gaseous SbH2(OtBu)⁻, doublet, anion of: (tert-butoxo)dihydridoantimony | ωB97X-D3(BJ) | zero-point vibrational energy: 3.701 eV